First-principles data

formula; space group; system; theory; remark; result
Rb2CaMgAs2; P-4m2; -; PET-OMat-S+D3(BJ) (machine-learned potential); without LO-TO splitting; top zone-centre optical mode 251 cm-1
elpasolite cesium sodium scandium chloride; -; -; mBEEF; -; volume per atom 30 Å^3/atom
Hf2Mn2N (hafnium manganese nitride); Cmmm; at the lattice parameters of Hf2Ti2N; DFT-r2SCAN; -; "electronic DOS in a window of about ±0.2 eV centered on the Fermi energy 0.658 states/eV per atom; spin polarization near the Fermi level 9.10 %; Hill-averaged shear modulus GH 68.90 GPa; aggregate Young's modulus Y (VRH) 158.8 GPa; highest spin moment of any atom 3.523 μB; νH 0.152"
WTiS2Se2; P-6m2; -; GFN1-xTB (tight binding); doubtful: it relaxed to a cell whose proportions differ from the given one's by over 8%; volume per atom 18 Å^3/atom
BaAg2PbSi; I4mm; -; r²SCAN-L; -; electronic DOS in a window of about ±0.2 eV centered on the Fermi energy 0.392 states/eV per atom
Ti5MoRu4 intermetallic; P4/mmm; -; MACE-MPA-0 (machine-learned potential); -; volume per atom 15 Å^3/atom
ZrFePd2 intermetallic; I4/mmm; -; r²SCAN-L; -; net magnetization 0.6 μB/atom
CuAl2-type AgIn2; -; under uniaxial strain of +1.5% in the [110] direction; PBEsol+D3(BJ); -; electronic DOS in a window of about ±0.2 eV centered on the Fermi energy 0.402 states/eV per atom